DFT results

pyrite-type PtN2 by r2SCAN => formation energy 0.35 eV/atom
Cd2SiO4 (Pnma) by r2SCAN => density 5.75 g/cm³, energy above competing phases -10 meV/atom, cohesive energy 4.67 eV/atom
YTe3 (Cmcm) by r2SCAN+rVV10 => exfoliation energy 23.49 meV/Å²
KAu3Sn3 (Pmmn), (101) surface plane by r2SCAN => work function 3.48 eV
HfTeSe4 (P2/m) by r2SCAN+rVV10 => volume 26.8 Å³/atom
Ta8Al (I4/mmm) by r2SCAN => net magnetic moment 0.00 μB/atom
CuCd2InS4 (I-42m) by r2SCAN => density 4.76 g/cm³, energy above competing phases 11 meV/atom, cohesive energy 3.24 eV/atom
BaHf4N6 (Cmcm), neutral Va_N defect by r2SCAN => change of the net moment by a vacancy 0.00 μB
Cu8Al (I4/mmm), (301) surface plane by BEEF-vdW, on RPBE's structures => adsorption energy of S by BEEF-vdW -1.31 eV
HfZrAu2Ga2 (P-6m2), (0001) surface plane by r2SCAN (remark: on the Hf side of (0001), next to Hf) => energy of NH3's fragments side by side in r2SCAN -2.37 eV
Ti3TlN (Pm-3m) by r2SCAN => formation energy -0.86 eV/atom
Ag13Ga2 (P-1) by r2SCAN+rVV10 => calculated band gap 0.00 eV